compound, symmetry, system, method, remark, result
γ-orthorhombic boron, -, conduction electrons, HSE06 + SOC, -, thermopower S with 1e+18 carriers/cm³ at 600 K -655 uV/K; thermopower S with 1e+19 carriers/cm³ at 600 K -457 uV/K; thermopower S with 1e+20 carriers/cm³ at 600 K -263 uV/K; thermopower S with 1e+21 carriers/cm³ at 600 K -94 uV/K
CaNb2O6, C2/m, holes, r2SCAN + SOC, -, thermopower S with 1e+18 carriers/cm³ at 600 K 777 uV/K; thermopower S with 1e+19 carriers/cm³ at 600 K 579 uV/K; thermopower S with 1e+20 carriers/cm³ at 600 K 383 uV/K; thermopower S with 1e+21 carriers/cm³ at 600 K 205 uV/K
cubic Mg6Bi2AsN, Fm-3m, conduction electrons, r2SCAN + SOC, "The undoped crystal's own electrons and holes change the coefficient by 10 μV/K or more up to 10¹⁸ per cm³ at 900 K, and the second set's often at heavier doping and lower temperature too. Those values hang on the gap, and on giving electrons and holes the same relaxation time. r2SCAN usually makes a gap too narrow. HSE06 gives these bands a gap of 0.39 eV", thermopower S with 1e+18 carriers/cm³ at 600 K -221 uV/K; thermopower S with 1e+19 carriers/cm³ at 600 K -147 uV/K; thermopower S with 1e+20 carriers/cm³ at 600 K -144 uV/K
rhombohedral ordered Mg0.2Cd0.8S, R3m, p-type transport, r2SCAN + SOC, -, thermopower S with 1e+18 carriers/cm³ at 600 K 653 uV/K; thermopower S with 1e+19 carriers/cm³ at 600 K 455 uV/K; thermopower S with 1e+20 carriers/cm³ at 600 K 261 uV/K; thermopower S with 1e+21 carriers/cm³ at 600 K 113 uV/K
rhombohedral Sc3O3(PO4), R3m, p-type transport, HSE06 + SOC, -, thermopower S with 1e+18 carriers/cm³ at 600 K 811 uV/K; thermopower S with 1e+19 carriers/cm³ at 600 K 613 uV/K; thermopower S with 1e+20 carriers/cm³ at 600 K 415 uV/K; thermopower S with 1e+21 carriers/cm³ at 600 K 219 uV/K
Pt3Si, Pnma, electrons, r2SCAN + SOC, "The undoped crystal's own electrons and holes change the coefficient by 10 μV/K or more up to 10²¹ per cm³ at 300 K, up to 10²¹ at 600 K and up to 10²¹ at 900 K, and the second set's often at heavier doping and lower temperature too. Those values, of which some even have their sign reversed, hang on the overlap, and on giving electrons and holes the same relaxation time", thermopower S with 1e+18 carriers/cm³ at 600 K 6 uV/K; thermopower S with 1e+19 carriers/cm³ at 600 K 5 uV/K; thermopower S with 1e+20 carriers/cm³ at 600 K 4 uV/K; thermopower S with 1e+21 carriers/cm³ at 600 K -13 uV/K
alpha-Na2PtO3, C2/c, holes, HSE06 + SOC, -, thermopower S with 1e+18 carriers/cm³ at 600 K 799 uV/K; thermopower S with 1e+19 carriers/cm³ at 600 K 600 uV/K; thermopower S with 1e+20 carriers/cm³ at 600 K 402 uV/K; thermopower S with 1e+21 carriers/cm³ at 600 K 205 uV/K
tetragonal BaLa2PtO5, P4/mbm, p-type transport, HSE06 + SOC, -, thermopower S with 1e+18 carriers/cm³ at 600 K 768 uV/K; thermopower S with 1e+19 carriers/cm³ at 600 K 570 uV/K; thermopower S with 1e+20 carriers/cm³ at 600 K 373 uV/K; thermopower S with 1e+21 carriers/cm³ at 600 K 182 uV/K
trigonal langasite, P3, p-type transport, r2SCAN + SOC, "The holes are so heavy that they may hop rather than move in bands, which the calculation assumes", thermopower S with 1e+18 carriers/cm³ at 600 K 817 uV/K; thermopower S with 1e+19 carriers/cm³ at 600 K 618 uV/K; thermopower S with 1e+20 carriers/cm³ at 600 K 420 uV/K; thermopower S with 1e+21 carriers/cm³ at 600 K 221 uV/K
trigonal ordered HfSe1.5S0.5, P-3m1, conduction electrons, r2SCAN + SOC, "The undoped crystal's own electrons and holes change the coefficient by 10 μV/K or more up to 10¹⁸ per cm³ at 600 K and up to 10¹⁹ at 900 K, and the second set's often at heavier doping and lower temperature too. Those values hang on the gap, and on giving electrons and holes the same relaxation time. r2SCAN usually makes a gap too narrow. HSE06 gives these bands a gap of 1.05 eV", thermopower S with 1e+18 carriers/cm³ at 600 K -621 uV/K; thermopower S with 1e+19 carriers/cm³ at 600 K -441 uV/K; thermopower S with 1e+20 carriers/cm³ at 600 K -255 uV/K; thermopower S with 1e+21 carriers/cm³ at 600 K -118 uV/K
monoclinic Cu2In2SiS6, Cc, p-type transport, r2SCAN + SOC, "The undoped crystal's own electrons and holes change the coefficient by 10 μV/K or more up to 10¹⁸ per cm³ at 600 K and up to 10¹⁹ at 900 K, and the second set's often at heavier doping and lower temperature too. Those values, of which some even have their sign reversed, hang on the gap, and on giving electrons and holes the same relaxation time. r2SCAN usually makes a gap too narrow. HSE06 gives these bands a gap of 1.69 eV", thermopower S with 1e+18 carriers/cm³ at 600 K 706 uV/K; thermopower S with 1e+19 carriers/cm³ at 600 K 532 uV/K; thermopower S with 1e+20 carriers/cm³ at 600 K 337 uV/K; thermopower S with 1e+21 carriers/cm³ at 600 K 158 uV/K
monoclinic Al2Ge2O7, P2_1/c, p-type transport, r2SCAN + SOC, -, thermopower S with 1e+18 carriers/cm³ at 600 K 820 uV/K; thermopower S with 1e+19 carriers/cm³ at 600 K 622 uV/K; thermopower S with 1e+20 carriers/cm³ at 600 K 424 uV/K; thermopower S with 1e+21 carriers/cm³ at 600 K 229 uV/K
trigonal HgAsP, P3m1, conduction electrons, r2SCAN + SOC, "The undoped crystal's own electrons and holes change the coefficient by 10 μV/K or more up to 10¹⁸ per cm³ at 600 K and up to 10¹⁹ at 900 K, and the second set's often at heavier doping and lower temperature too. Those values hang on the gap, and on giving electrons and holes the same relaxation time. r2SCAN usually makes a gap too narrow. HSE06 gives these bands a gap of 0.61 eV", thermopower S with 1e+18 carriers/cm³ at 600 K -334 uV/K; thermopower S with 1e+19 carriers/cm³ at 600 K -338 uV/K; thermopower S with 1e+20 carriers/cm³ at 600 K -174 uV/K; thermopower S with 1e+21 carriers/cm³ at 600 K -70 uV/K
orthorhombic ordered Ba0.5Sr0.5Ga2O4, Imm2, conduction electrons, r2SCAN + SOC, -, thermopower S with 1e+18 carriers/cm³ at 600 K -457 uV/K; thermopower S with 1e+19 carriers/cm³ at 600 K -263 uV/K; thermopower S with 1e+20 carriers/cm³ at 600 K -100 uV/K
trigonal InGeSe3, P-31m, p-type transport, HSE06 + SOC, -, thermopower S with 1e+18 carriers/cm³ at 600 K 674 uV/K; thermopower S with 1e+19 carriers/cm³ at 600 K 476 uV/K; thermopower S with 1e+20 carriers/cm³ at 600 K 279 uV/K; thermopower S with 1e+21 carriers/cm³ at 600 K 100 uV/K